The (001) surface of MoRh2O6 (space group P42/mnm, no. 136) (film thickness 4.5 Å) was studied in DFT (PBEsol), where its E_surf equals 2.09 J/m2. The (001) surface of V2Pt (space group Fmmm) (5.9 Å film) was studied in MEAM (force field), where its E_surf equals 2.41 J/m2. Within PET-MAD-S 1.6 (machine-learned potential), the (100) surface of CuPd2Zr (space group I4/mmm, no. 139) (film thickness 3.9 Å) is found to have an E_surf of 1.97 J/m2. The (10-10) surface of SnIrNp (space group P-62m, no. 189) (film thickness 12.6 Å) was studied in DFT (PBEsol), where its E_surf equals 1.52 J/m2. The (010) surface of Ni5Mn (space group Cmmm, no. 65) (film thickness 15.7 Å) was studied in MEAM (force field), where its E_surf equals 1.91 J/m2. The (11-20) surface of BiLa2S (space group R-3m, no. 166) (film thickness 10.9 Å) was studied in PET-OMat-S (machine-learned potential), where its E_surf equals 0.78 J/m2. The (110) surface of RhPd4Ni4 (space group I4/mmm) (22.4 Å film) was studied in MACE-MPA-0 (machine-learned potential), where its E_surf equals 1.60 J/m2. The (110) surface of Zr8C3N2 (space group C2/m, no. 12) (film thickness 11.1 Å) was studied in PET-OMat-S (machine-learned potential), where its E_surf equals 1.68 J/m2. Within r2SCAN+rVV10, the (001) surface of NaCl-type yttrium monoantimonide (film thickness 18.4 Å) is found to have an E_surf of 0.73 J/m2. Within r2SCAN+D3(BJ)-ATM, the (001) surface of SiO2 (space group P21/c) (12.3 Å film) is found to have an E_surf of 0.78 J/m2. As measured, SiO2 (amorphous) has a mean surface energy of 0.26 J/m² (siloxane (Si-O-Si) surface). Within HSE03, the (001) surface of AuLa2 (space group Pnma, no. 62) (film thickness 9.4 Å) (remark: doubtful: it includes the strain energy of another functional's geometry) is found to have an E_surf of 0.81 J/m2. The (001) surface of YbNi4P2 (space group P42/mnm) (3.5 Å film) was studied in r2SCAN+rVV10 (remark: doubtful: it includes the strain energy of another functional's geometry), where its E_surf equals 2.08 J/m2.